Task: estimate the HSE result for InNaS2 (R-3m, rhombohedral).
Answer: computed min. direct gap 3.04 eV

Task: estimate the HSE result for O5SSn (C2/c, monoclinic).
Answer: computed min. direct gap 5.01 eV, ρ 4.11 g/cm3 and energy relative to competing phases 17 meV/atom

Task: estimate the HSE result for MoO5P (P4/n, tetragonal).
Answer: computed min. direct gap 2.78 eV

Q: What does HSE give for arsenic pentasulfide (As2S5) (Fdd2, orthorhombic)?
A: The computed min. direct gap is 3.10 eV and the computed band gap with SOC is 2.99 eV.
Experiment gives As2S5 (amorphous) an optical gap of 2.2 eV (optical absorption edge).